Zr4RhZn (P4/mmm) by DFT (r2SCAN) -> ε2^inter(3 eV) 14, ε2^inter(5 eV) 10